First-principles data

## Cu (111), bare, reaction Hf(NEtMe)4 → C12H31HfN4* + H* (by C-H scission; Hf(NEtMe)4 = tetrakis(ethylmethylamido)hafnium) at a full inhibitor layer of ethanol (bound by EtOH → C2H5O* + ½ H2; 4.7 per nm²), supercell area of 1.48 nm²
optB88-vdW//r2SCAN+rVV10 results
remark: not checked against measurements; an unconfirmed saddle; the inhibitors move aside, over an unknown barrier
apparent barrier (transition state vs. separated reactants): 0.85 eV
activation barrier from the adsorbed state: 1.81 eV
increase in TS energy caused by the inhibitor, relative to the uninhibited surface, each at its best site: 1.77 eV

## reaction Ru(CH3C(O)CHC(CH2)O)(acac)(CO)2* → Ru(acac)(CO)2* + CH3C(O)CHC(CH2)O* on Ru(10-15), acac: acetylacetonate
harmonic transition-state theory on r2SCAN+rVV10//rev-vdW-DF2 results
remark: the same calculation in rev-vdW-DF2 missed its lab check on barriers; the barrier may be far too high, as the path may not begin at the reactant's lowest pose
log10 k_fwd (s⁻¹) at 200 °C: 7.0
log10 k_fwd (s⁻¹) at 300 °C: 8.1
log10 k_fwd (s⁻¹) at 400 °C: 8.8
log10 kb (s⁻¹ per site, unit coverages) at 300 °C: -1.3

## monoclinic Al₇BN₈ [Cm], Ga substitutional on B, chemically ordered alloy, growth conditions giving the lowest formation energy, Δμ(Ga) = 0 eV, Δμ(B) = -1.45 eV with respect to elemental Ga and B
r2SCAN with HSE06 band edges results
remark: the host itself is unstable; the chemical potentials are unsure; not converged with the cell's size; not checked against measurements
defect formation energy of the 0 charge state for EF at the valence band edge: -2.36 eV
formation energy ΔEf with the Fermi level at the center of the bandgap: -2.36 eV

## Σ37 (743)[-111] symmetric tilt grain boundary in bcc Mo
RPBE results
remark: the same calculation in r2SCAN missed its lab check; may depend on the cell's size
γGB: 1.426 J m-2

## gaseous GaMe2(SiMe3), name: dimethyl(trimethylsilyl)gallium
ωB97M-V//ωB97X-D3(BJ) results
Ga 4p component of the MO hosting the attached electron after geometry relaxation of the anion: 63 %
Ga 4s component of the MO hosting the attached electron after geometry relaxation of the anion: 10 %
H 1s component of the MO hosting the attached electron after geometry relaxation of the anion: 6 %
C 2p component of the MO hosting the attached electron after geometry relaxation of the anion: 5 %
portion of the geometry-optimised anion's extra-electron orbital falling outside the shells occupied in the free atoms: 8 %
excess-electron orbital RMS radius (optimised anion): 2.3 Å

## Cu at an W site in a-Ru₄₆W₂₈N₂₆, unweighted average over sites
r2SCAN results
remark: not checked against measurements; a learned potential made the glass; only 2 sites gave a value
substitutional energy with respect to bulk copper and bulk tungsten: 1.35 eV

## Si(100)-(2×1), with one Cl on each dimer atom, etch step (*Ge)(*Si)(*SiCl)SiCl + HCl(g) → (*Ge)(*SiCl)SiCl2 + *SiH (HCl breaking the Si-Si back bond; Ge in place of one of the site's Si neighbours), 1.18 nm² cell
transition-state theory on rev-vdW-DF2//r2SCAN+rVV10 results
remark: r2SCAN+rVV10 missed its lab check on barriers; a higher saddle may lie on the way
log10 of the forward rate per vacant site (s⁻¹) from the gas at a reactant partial pressure of 1 Torr and 25 °C: -19.7
log10 of the forward rate per vacant site (s⁻¹) from the gas at a reactant partial pressure of 1 Torr and 250 °C: -10.0
log10 of the forward rate per vacant site (s⁻¹) from the gas at a reactant partial pressure of 1 Torr and 600 °C: -4.7
log10 of the forward rate constant (s⁻¹) at 25 °C, starting from the adsorbed reactant: -13.7

## dried amorphous SiO2, with strained, exposed Si and 1.4 free OH per nm², surface O atom (bonded to H and Si; 0.8 Å below the adsorbate-free surface's top heavy atom) beside reacted acetylacetone (enol) (split into C5H7O2 (on Si) and H (on O)), coverage 0.69 per nm²
r2SCAN ΔSCF on r2SCAN+rVV10 geometries results
remark: its lab check passed, but had no case like this; one small patch, and a learned potential made the glass; the surface is metastable, as it has a lower form; other products may be lower
O 1s binding energy (referenced to the vacuum level of the adsorbate-free surface, calibrated to one measured line): 538.37 eV
ΔEB(O 1s) relative to the substrate line: 0.20 eV
initial-state part of BE(O 1s) − BE(substrate O 1s): -0.26 eV
ΔBE_final(O 1s) vs. substrate peak: 0.46 eV

## aqueous conversion of [Ni(C2H3O2)2(H2O)3] (distorted octahedral, triplet, ligand bound by 3 carboxyl O) to [Ni(C2H3O2)2(H2O)4] (octahedral, triplet, ligand bound by 2 carboxyl O), balanced by liquid water; ligand, in any protonation state: acetate
LC-ωPBE-D3(BJ)/SMD//B3LYP-D4 with no outer waters results
remark: not checked against measurements
ΔG⦵ at 25 °C: 4.3 kJ mol⁻¹

## amorphous phase of In-Ga-Zn-O with 1:2:1 cation stoichiometry, O atom (bonded to 2 In and 1 Ga; 3.37 Å from the defect) at an O vacancy (charge +2; the missing O was bonded to 1 In and 2 Ga; nearest metals In at 1.8 Å, Ga at 1.9 Å, Ga at 2.2 Å, Ga at 3.5 Å and Zn at 3.7 Å)
LAK on r2SCAN geometries results
remark: such values missed their lab check; a learned potential made the glass; includes a lasting rearrangement of the glass
C_Q(¹⁷O): 4.60 MHz

## monoclinic HfO₂ (P21/c) alloyed with Ti at 3.12% of the metal sites, fully relaxed Hf₃₁TiO₆₄ supercell, one special quasi-random structure
r2SCAN+rVV10 results
effective coordination number of Ti: 5.9
average bond length lav of Ti: 2.017 Å
effective coordination number of Hf: 6.7
average bond length lav of Hf: 2.125 Å
effective coordination number of O: 3.4
average bond length lav of O: 2.122 Å

## reaction AlH(iPr-amd)* → Al(iPr-amd)* + H* on Al/Ni-terminated NiAl(110), iPr-amd: N,N'-diisopropylacetamidinate
optB88-vdW//rev-vdW-DF2 results
remark: this method puts whole depositions too far uphill
reaction energy with each species adsorbed separately: -0.05 eV

## Ir_2 on one layer of hexagonal BN (h-BN), best structure from the search, no reaction with the substrate
rev-vdW-DF2 results
remark: the same calculation in r2SCAN+rVV10 missed its lab check
Eb = [n E_adatom/slab − E_cluster/slab − (n − 1) E_slab]/n: 1.95 eV
energy to remove one atom from the cluster as an isolated adatom: 3.90 eV
energy per metal atom referenced to the bulk phase of the metal: 4.75 eV
average binding energy per atom of the supported cluster, free-atom reference (positive = bound): 2.96 eV

## the gas-phase reaction CH3NNH → CH3 + NHN
optB88-vdW//PBE0-D3(BJ) results
reaction enthalpy ΔrH at T = 298 K: 208.3 kJ mol⁻¹

## C [P63/mmc], graphitic structure, in shear on (0001) along [1-100], other stresses relaxed
r2SCAN+rVV10 results
remark: past the peak, where the crystal may have given way
shear-induced dilatation at 7% shear strain: 0.3 %

## AlH(CH₃) on Al/Sc-terminated Al₃Sc(111)
rev-vdW-DF2 results
remark: some starts fell apart, so it may be short-lived
sum of net atomic Bader charges over the adsorbate: -0.14 e
Δφ on adsorption at 1.16 nm² per adsorbate: -0.05 eV
harmonic ν_max of the adsorbate: 3022 cm^-1

## gas-phase reaction SbBr → Sb + Br
ωB97M-V//PBE0-D3(BJ) results
bond dissociation enthalpy (BDE) at 298 K: 249.4 kJ mol⁻¹
ΔG_rxn at 298 K and 1 bar: 222 kJ mol⁻¹
ΔG_rxn at 500 K and 1 bar: 203 kJ mol⁻¹
ΔG_rxn at 700 K and 1 bar: 184 kJ mol⁻¹

## an isolated pair of neutral Fe and Te atoms, lowest electronic state found, classical scattering by the repulsive part of the potential, by centre-of-mass energy
scalar-relativistic PBE0 results
remark: not checked against measurements
diffusion cross-section Q⁽¹⁾ at E = 100 eV: 4.47 Å²
diffusion cross-section Q⁽¹⁾ at E = 300 eV: 2.81 Å²
diffusion cross-section Q⁽¹⁾ at E = 1000 eV: 1.49 Å²
diffusion cross-section Q⁽¹⁾ at E = 3000 eV: 0.791 Å²

## ordinary Zn–O bond in the vicinity of the interface of amorphous HfO₂ on amorphous InGaZn₄O₇, 1.9 Å into the amorphous InGaZn4O7 from interface 2, total charge 0, reaction: among the atoms of Zn-O + HF, a step that breaks Zn-O, Zn-F, O-Hf, Hf-O and O-H and forms Zn-F, O-Hf, O-H and Hf-O
r2SCAN+rVV10 results
remark: one path at one site in one model; a more direct path may be much lower; may include a change elsewhere in the stack; an end point may not be fully relaxed; not checked against measurements
ΔETS vs. neutral site + HF(g): -0.20 eV

## H-terminated Ge(111) surface, one H atop each top Ge atom, after I substitution of 2.4 H nm⁻², cell area 1.25 nm²
r2SCAN+rVV10 results
⟨q_Bader⟩, added I, CN_Ge = 1: -0.35 e
d(I-Ge), mean for added I bonded to 1 Ge: 2.559 Å

## dissociative electron attachment to gas-phase SnCl₄(THF) yielding Cl⁻ and SnCl₃(THF), thf: tetrahydrofuran
ωB97M-V//ωB97X-D3(BJ) results
remark: not checked against measurements
0 K thermochemical limit for the reaction: -0.11 eV

## hydrogenated amorphous carbon (a-C:H) with 36% H (modelled as C96H54), one H2 molecule
rev-vdW-DF2 on r2SCAN+rVV10 geometries results
remark: the same calculation in r2SCAN+rVV10 missed its lab check on average over such films; the glass is a bond-switching model
activation energy for permeation, from the gas phase to the top of the easiest path through the glass (median of 5 cells): 0.67 eV
median of ETS − E_min for diffusion over 5 cells (TS: highest point of the easiest path through the glass, min: lowest-energy site): 0.81 eV

## amorphous InGaZnO4 (cooled at 270 K/ps), O atom (bonded to 1 Ga and 2 Zn; 3.60 Å from the defect) at interstitial H (charge +1; as a hydroxyl; nearest metals Ga at 2.5 Å, Ga at 2.6 Å, Ga at 2.7 Å, In at 2.8 Å and Zn at 2.8 Å)
r2SCAN results
remark: such values missed their lab check; a learned potential made the glass
C_Q(¹⁷O): 3.92 MHz
quadrupole asymmetry parameter η: 0.22

## isolated neutral Sc–Rb diatomic system, pair energy minus the sum of the isolated-atom energies, lowest state found
scalar-relativistic PBE0 results
remark: not checked against measurements
interaction energy at a separation of 0.6 Å: 790.9 eV
interaction energy at a separation of 0.7 Å: 494.8 eV
interaction energy at a separation of 0.8 Å: 318.6 eV
interaction energy at a separation of 0.9 Å: 207.4 eV
interaction energy at a separation of 1 Å: 136.9 eV
interaction energy at a separation of 1.1 Å: 93.17 eV

## cleavage of adsorbed CH₃CH₂CH₂C into adsorbed CH₃CH₂CHC and one H adatom on the Si-terminated (021) face of TiSi₂ in the C49 structure (lattice constants ordered a < c < b)
optB88-vdW//rev-vdW-DF2 results
remark: not checked against measurements
reaction energy with each species adsorbed separately: 0.30 eV

## the gas-phase dissociative ionization e⁻ + InMe2(OH) → InMe(OH) + CH3⁺ + 2 e⁻
ωB97M-V//ωB97X-D3(BJ) results
remark: not checked against measurements
0 K thermochemical limit for the reaction: 12.40 eV

## Sc_Al + Sc_Al defect pair at the 180° domain wall parallel to (213̄0) in hexagonal wurtzite AlN, IDB* structure, kink-kink separation 2.5 cells, kink-mediated wall motion using the existing kinks, charge q = 0, defect at (0.333, 0.667, 0) + (-0.667, 0.667, 0) in nonpolar-parent fractional coordinates, areal density 1/(82 Å²) on the wall
r2SCAN+rVV10 results
remark: not checked against measurements
maximum cumulative energy rise as the domain wall passes the defect, easier direction: 1.129 eV
overall DW propagation barrier across the defect site (harder direction): 1.171 eV
clean-wall barrier for an equal wall area: 1.025 eV

## sapphire (Al₂O₃), W interstitial, charge +1, spin 1/2, about Ci symmetry, nucleus: O with 4 Al at 1.87 to 2.14 Å and 1 W at 2.15 Å, 2.15 Å from the atom with the most spin, mean of 2 alike
DD-PBE0 on HSE06 geometries results
¹⁷O Fermi contact term: 0.22 MHz
anisotropic ¹⁷O hyperfine coupling constant b (A∥ = a + 2b): -2.91 MHz
nuclear quadrupole coupling constant of ¹⁷O: 1.75 MHz
integrated spin magnetization in the atom's Voronoi volume: 0.022 electrons

## isolated neutral Ni–Ta diatomic system, spin-polarized (unrestricted), lowest state found
scalar-relativistic ωB97M-V results
remark: unlike r2SCAN's
net number of unpaired electrons at 0.4 Å: 1
net number of unpaired electrons at 0.45 Å: 1

## Mo(CH3C(CH2)(CH3)N) adsorbed on Si-terminated tetragonal MoSi2(112)
r2SCAN+rVV10//rev-vdW-DF2 results
remark: the same calculation in rev-vdW-DF2 missed its lab check
ΔEf [Mo(s), CH₄(g), NH₃(g), H₂(g) reference]: 2.94 eV

## Ca-substituted polar orthorhombic ZrO₂ with Ca on 3.12% of cation sites and 1.56% of the O sites vacant to compensate it, single-domain (111) epitaxial film at -2% in-plane biaxial strain, single Zr₃₁CaO₆₃ SQS, 1 ∥ long axis, 3 ∥ polarization defined relative to the fluorite phase
LDA results
remark: not checked against measurements
stiffness coefficient C11: 418 GPa
stiffness coefficient C22: 389 GPa
stiffness coefficient C33: 363 GPa
stiffness coefficient C23: 134 GPa
stiffness coefficient C13: 150 GPa
stiffness coefficient C12: 187 GPa

## SiIN(C(CH₃)(NCH₃))(CH₃)* → SiN(C(CH₃)(NCH₃))(CH₃)* + I* on the Co/Si-terminated CoSi(100) surface
harmonic transition-state theory on optB88-vdW//rev-vdW-DF2 results
remark: the same calculation in rev-vdW-DF2 missed its lab check on barriers; an adsorbate has partly split; close to its periodic image, so may depend on the cell's size
log10 k_fwd (s⁻¹) at 200 °C: 10.9
log10 k_fwd (s⁻¹) at 300 °C: 11.2
log10 k_fwd (s⁻¹) at 400 °C: 11.5